DFT results

Task: estimate the DFT (PBEsol) result for randomly distributed Al vacancies in Al₃Ir in P6₃/mmc (6.2 per 100 lattice sites, or 8% of the Al sites) (remark: the perfect host distorts too).
Answer: typical Ir–Ir NN distance 4.10 Å, typical shortest Ir–Al distance for each Ir atom 2.42 Å and typical Al–Al NN distance 2.70 Å